Simulation summary

Compound  Space group  Theory  Theoretical energy gap [eV]
La2N2S  C2/c, No. 15  HSE06 hybrid DFT  1.26